At the r2SCAN+rVV10 level, ScTiH4 [R-3m] shows a net moment of 0.00 μB/atom.
According to hybrid DFT (HSE06), ZnMnS2 [Pna21] has a net moment of 0.00 μB/atom.
At the DFT (r2SCAN) level, NaTaSi2N4 [P63/mmc] shows a net moment of 0.00 μB/atom.
According to r2SCAN+rVV10, Th5OsTe4 [P4/m] (remark: the magnetic order is undecided) has a net moment of 0.23 μB/atom.
According to DFT (r2SCAN), TlBaAsO4 [Pnma] has a net moment of 0.00 μB/atom.
At the DFT (r2SCAN) level, SnV2O7 [Pa-3] shows a net moment of 0.00 μB/atom.
According to DFT (r2SCAN), Li4Au2InSn [I-42d] has a net moment of 0.00 μB/atom.
According to r2SCAN+rVV10, SiI2 [P-3m1] has a net moment of 0.00 μB/atom.
According to DFT (r2SCAN), Pt4AsS7 [P2/m] has a net moment of 0.00 μB/atom.
According to DFT (r2SCAN), PtSnS [P213] has a net moment of 0.00 μB/atom.
According to DFT (r2SCAN), MgGa2Se2S2 [C2] has a net moment of 0.00 μB/atom.
At the DFT (r2SCAN) level, Co6NiCuB4 [Pm] shows a net moment of 0.00 μB/atom.
According to r2SCAN+rVV10, LiCaPdSb [F-43m] has a net moment of 0.00 μB/atom.
According to HSE06+D3, MgAs2Br2 [R-3m] has a net moment of 0.00 μB/atom.
According to DFT-PBEsol, Cu3Ga [I4/mmm] has a net moment of 0.00 μB/atom.
At the hybrid DFT (HSE06) level, MgIn2SnO6 [R3] shows a net moment of 0.00 μB/atom.